nitrogen-on-oxygen substitutional defect in InGaZnO4 (amorphous, low density, 5.53 g/cm³), at an O site originally bonded to Ga at 1.88 Å, Zn at 1.96 Å, Zn at 2.03 Å, Zn at 2.12 Å
functional: hybrid DFT (HSE06)
remark: a learned potential made the glass; not checked against measurements, and a related check on crystals missed; a single hole may be bound too weakly; one site in one model; includes a lasting rearrangement of the glass
U_eff: -0.83 eV

near-interface H interstitial in nitrided SiO2/4H-SiC on the polar faces, 1.0 Å into the amorphous SiO2 from interface 2, the C face, (000-1), of 4H-SiC against nitrided SiO2, bonded to 1 O at charge +1, bonded to 1 O at charge -1
functional: HISS
remark: one site in one model; the H stays a proton, with its electrons on the stack's own atoms; the same calculation in HSE06 missed its lab check
U_eff (q = 0): 1.07 eV